r2SCAN+rVV10 run on Cu2 Fe2 S5 W1 [P1] finished: ρ = 5.47 g/cm3, E_hull (compound itself excluded from the hull) = 103 meV/atom, cohesive energy = 4.69 eV atom⁻¹
r2SCAN meta-GGA run on Ca3 In1 P4 Ru1 [P2_1/m] finished: ρ = 3.88 g/cm3, E_hull (compound itself excluded from the hull) = 167 meV/atom, cohesive energy = 4.08 eV atom⁻¹, Fermi-level density of states = 0.26 per eV per atom
r2SCAN meta-GGA run on Be4 P2 S1 [I-4m2] finished: ρ = 2.29 g/cm3, E_hull (compound itself excluded from the hull) = 12 meV/atom, cohesive energy = 4.13 eV atom⁻¹
r2SCAN+rVV10 run on NaScTe2 [P-3m1] finished: ρ = 4.70 g/cm3, E_hull (compound itself excluded from the hull) = -92 meV/atom, cohesive energy = 4.00 eV atom⁻¹